With revPBE+D3, we obtain for the (10-10) face of wurtzite ZnS (film 9.7 angstroms in thickness) an E_vac − E_CBM of 3.21 eV. As measured, ZnS (zincblende, F-43m) has an electron affinity of 3.9 eV.